Calculated properties

Task: estimate the HSE06 hybrid DFT result for extra O atom at an interstitial site near the amorphous HfO2/amorphous In3GaZn2O8 interface (layer: amorphous HfO2, distance from interface 1: 5.9 Å, bonded atoms: 2 Hf + 1 O (charge +2), 3 Hf (charge -2)) (remark: one site in one model; a metastable level; includes a wider rearrangement of the stack; the defect moves or rebonds away from this site; not converged with the cell's size; this method missed its lab check).
Answer: (-1/-2) charge transition level above the a-In3GaZn2O8 VBM 1.17 eV, (-1/-2) charge transition level below the CBM of amorphous In3GaZn2O8 1.09 eV, (-1/-2) charge transition level above the a-HfO2 VBM 1.64 eV and (-1/-2) charge transition level below the CBM of amorphous HfO2 3.91 eV